First-principles data

Calculations on the (110) face of half-Heusler ThPtSn with r2SCAN+rVV10 yield a surface energy of 1.63 J m⁻².